First-principles data

crystal	space group	case	theory	result
pyrochlore Y2Ti2O7	-	-	r2SCAN	electronic dielectric permittivity ε_el (r2SCAN meta-GGA) 5.38
Mg2ScTaO6	R3	-	HSE06	enthalpy of formation -3.12 eV atom⁻¹
Mg7HfSn7GeF48	R3	-	r2SCAN	crystal density 4.07 g/cc; energy relative to competing phases 22 meV per atom; cohesive energy of the solid 4.54 eV atom⁻¹
Ca4Pd16Al4B	P4/mmm	no spin	r2SCAN	crystal density 8.38 g/cc; cohesive energy of the solid 4.57 eV atom⁻¹; density of states at the Fermi energy 0.185 per eV per atom
Rb2TcO4	I4/mmm	-	r2SCAN	volume per atom 15.8 Å³/atom
Ba4Pd2ZrO8(001) surface	Immm	slab: large	the study of adsorption in HSE06+D4 (starting from r2SCAN's structures)	E_ads of CO (HSE06+D4) -0.87 eV
KLiS4	C2/c	-	r2SCAN	volume per atom 25.4 Å³/atom
LaY2In3O9(11-20) surface	P63	-	the study of adsorption in HSE06+D4 (starting from r2SCAN's structures)	E_ads of OH (HSE06+D4) 1.42 eV
ordered Rb0.25K0.5Na0.25InO2	R-3m	-	r2SCANh	calculated band-gap energy 3.63 eV
Sc2GaAlTe6	Pmn21	-	r2SCAN, intrinsic part, bands filled at 300 K	spin Hall conductivity (r2SCAN) 3 ħ/e S/cm; collinear spin Hall conductivity from r2SCAN with spins parallel to the spin current 1 ħ/e S/cm
La2BiO2	Cmme	-	r2SCAN	crystal density 7.29 g/cc; energy relative to competing phases 5 meV per atom; cohesive energy of the solid 6.09 eV atom⁻¹; density of states at the Fermi energy 0.13 per eV per atom
Ba2Y2O5	Ima2	-	r2SCAN	bulk modulus B 90 GPa